Calculated properties

HfNbSe2Te2 in P2/m, #10 was studied in rev-vdW-DF2, where its E_f equals -0.81 eV/atom.
Within RPBE, Al3As2P in I-4m2, #119 (-0.75% uniaxial strain along [100]) is found to have a mean atomic volume of 23.0 Å3/atom.
PbSnTe2 in Pmm2, #25 was studied in PBEsol, where its polycrystalline shear modulus in the Voigt-Reuss-Hill approximation equals 27.79 GPa, its Young's modulus (Voigt–Reuss–Hill average) equals 68.64 GPa, its isotropic Poisson ratio (VRH) equals 0.235, its longitudinal sound speed in the polycrystalline material equals 3.277 km/s, its speed of sound (shear waves, polycrystal) equals 1.929 km/s and its Debye temperature derived from elastic moduli equals 199.9 K. Experiment gives Pb0.50Sn0.50Te (alloy, NaCl type, Fm-3m) a Debye temperature of 181.7 K (6.8e+19 carriers per cm³, from elastic constants).
Within r2SCAN, ordered InTe0.5Se0.5 in P4/mmm, #123 (remark: doubtful: the k-mesh, or the interpolation on it, may be too coarse) is found to have an average DOS within approximately ±0.2 eV of the Fermi level of 0.476 states/eV per atom and an average electron speed at the Fermi level of 6.843 10⁵ m/s.
MnZnTe2 in P-4m2 was studied in WC, where its maximum local spin moment equals 4.387 μ_B.
Within PBEsol, AgO3Ta in R-3c, #167 (-0.75% uniaxial strain along [0001]) is found to have an average lateral strain of 0.276 %.
Ag2F7InNi weberite was studied in PBE+U, where its E_f equals -2.12 eV/atom.
CaO2STi in P4/mmm, #123 was studied in PBE, where its mean atomic volume equals 15.0 Å3/atom.
ordered Mg0.5Zn0.5Se in P3m1, #156 was studied in PBEsol, where its directionally averaged hole effective mass (harmonic mean) equals 0.333 m_e.
A two-dimensional crystal of MgS3Si was studied in PBEsol+SOC (remark: doubtful), where its work function equals 6.89 eV.
B2 HgMn (+0.5% uniaxial strain along [001]) was studied in PBEsol, where its calculated E_gap equals 0.00 eV. In experiments on unstrained HgMn (Pm-3m), the band gap is 0 eV (metallic, no gap).
Within r²SCAN+rVV10, Co6NbW in P4/mmm, #123 is found to have a calculated E_gap of 0.00 eV.
Mg4MnO5 in R-3m, #166 was studied in PBEsol+U (remark: doubtful), where its directionally averaged hole effective mass (harmonic mean) equals 3.443 m_e.
Within PBEsol, ordered Ge0.375Si0.625 in Pmm2, #25 (+3% biaxial strain in the (001) plane) (remark: without LO-TO splitting) is found to have a highest Γ-point phonon frequency of 459 1/cm.
Within PBE, AuPt in P-6m2, #187 (+1.5% biaxial strain in the (0001) plane) is found to have an average electron speed at the Fermi level of 6.702 10⁵ m/s.
MgO in P4_2/mnm, #136 (+2% uniaxial strain along [001], other dimensions held) was studied in rigid-ion Morse (force field), where its strain energy per atom equals 2.901 meV/atom and its uniaxial stress (tension positive) equals 3.649 GPa.